Calculations on magnesium on a lattice site next to silicon on a lattice site in cubic diamond (C) (charge -1, spin 1/2, about Cs symmetry, nucleus: C with 4 C at 1.55 to 1.58 Å, 2.56 Å from the atom with the most spin, mean of 2 alike) with DD-PBE0 on HSE06 geometries yield an isotropic ¹³C hyperfine coupling a of 17.1 MHz, an axial ¹³C hyperfine coupling b (A∥ = a + 2b) of 1.49 MHz and a net spin on the atom (in its Voronoi cell) of 0.012 electrons.